Simulation summary

At the DFT-LDA level, Sn substituting for Sb in chalcostibite CuSbS2 (Pnma) (1 in 8) (remark: doubtful: it includes the strain energy of another functional's geometry) shows a substitution energy of -0.1 eV.